Calculated properties

At the DFT-r2SCAN level, UCaBa₂O₆ (P2₁/c) shows a bulk modulus B_0 of 104 GPa.
At the DFT-r2SCAN level, Ir₁₆CoSi₁₅ (Cm) shows a bulk modulus B_0 of 224 GPa.